[r2SCAN+rVV10] α-cristobalite SiO2(101) surface with 4.9 single silanol groups per nm², S atom (in ClHSSb; bonded to H and Sb; accepting an H bond from O) of the adsorbed product of the step O-SbCl2* + H2S → O-SbCl(SH)* + HCl (earlier: SbCl3 binds at O-H and loses Cl as HCl), surface coverage 0.61 nm⁻² (remark: the product may have lower forms): bond length S-H = 1.35 Å, bond length S-Sb = 2.43 Å, hydrogen-bond length from H to its acceptor (accepted from O) = 2.31 Å, height above the adsorbate-free surface's top heavy atom = 2.2 Å
[r2SCAN+rVV10] clean Cu(100) surface, S atom (bonded to 2 H, and to Cu of the surface) of intact adsorbed H2S, surface coverage 0.99 nm⁻²: bond length S-H = 1.35 Å, bond length S-Cu (to the surface) = 2.34 Å, height above the adsorbate-free surface's top heavy atom = 2.5 Å